DFT results

| formula | symmetry | theory | remark | energy of mixing ΔE_mix (reference states: InGa₄AlN₆ and InGa₄AlAs₆, both in space group P3) [meV per atom] |
|---|---|---|---|---|
| ordered In₀.₅Ga₂Al₀.₅AsN₂ | P1, no. 1 | SCAN+rVV10 | doubtful: it includes the strain energy of another functional's geometry | 140.1 |